[HSE06] trigonal Mg4Sb2O9 (P-3c1, #165): calculated bandgap = 4.8 eV
[r2SCAN] (210) cubic GaIrV6 surface (Pm-3, #200): workfunction = 4.2 eV